When Sc2FeRh (Fm-3m, #225) is calculated with DFT-r2SCAN, the volume magnetization μ_0M is 0.00 T, the absolute spin polarisation at the Fermi level is 0.00 % and the energy change from FM to the most stable non-FM ordering is -211 meV per magnetic atom.
We ran DFT-r2SCAN on dicobalt silicide (Pnma, #62) and found that its volume magnetization μ_0M is 0.57 T, its absolute spin polarisation at the Fermi level is 29 % and its energy change from FM to the most stable non-FM ordering is 16 meV per magnetic atom.
When Mn5O8 (R-3m) is calculated with r²SCAN+U, the volume magnetization μ_0M is 1.59 T and the energy change from FM to the most stable non-FM ordering is 3 meV per magnetic atom.
When Co3Ni2Pt (C2, #5) is calculated with DFT-r2SCAN, the volume magnetization μ_0M is 1.27 T and the absolute spin polarisation at the Fermi level is 62 %.
When KSrMnTaO6 (F-43m, #216) is calculated with r²SCAN+rVV10, the volume magnetization μ_0M is 0.00 T.
We ran DFT-r2SCAN on GdZr6MoO16 (I422, #97) and found that its volume magnetization μ_0M is 0.00 T and its energy change from FM to the most stable non-FM ordering is -1 meV per magnetic atom.
We ran r²SCAN+U on Ba6Mn5V2O3(PO4)(P2O7)5 (P1, #1) (remark: the magnetic order is undecided) and found that its volume magnetization μ_0M is 0.03 T and its energy change from FM to the most stable non-FM ordering is -2.1 meV per magnetic atom.
When Sc17Ti4Ta4C21 (P-1, #2) is calculated with DFT-r2SCAN (remark: the magnetic order is undecided), the volume magnetization μ_0M is 0.05 T and the absolute spin polarisation at the Fermi level is 73 %.
When ZnNi12O6(OH)10F4 (C2/m) is calculated with r²SCAN+U, the volume magnetization μ_0M is 0.00 T.